At the r2SCAN+D3(BJ)-ATM level, YZn2Ga (P63/mmc) shows a mean atomic volume of 18.2 Å3/atom.
At the DFT-r2SCAN level, Si2CGe (Cm) shows a mean atomic volume of 16.1 Å3/atom.